DFT results

Compound  Symmetry  System  Theory  Nearest-neighbour H–P distance, charge state +1 [Å]
In4AsP3  P-43m, cubic  H_i center, alloy with an ordered atomic arrangement  HSE06 hybrid DFT  1.44